DFT results

Formula; System; Method; Remark; Harmonic wavenumber [cm-1]
SiO2(101) (α-cristobalite, 4.9 single silanols/nm²); "band of the antisymmetric Mo-Cl stretch of Cl bonded to Mo (the lower in wavenumber of 2 such; one mode per cell) at the reacting site before the step O-MoCl4* + AlEt3 → O-MoEtCl3* + AlEt2Cl (earlier: MoCl5 binds at O-H and loses Cl as HCl), 1.6 nm² surface cell"; DFT (PBEsol); "such values missed their lab check in r2SCAN+rVV10; less sure, as it couples to atoms that were held"; 384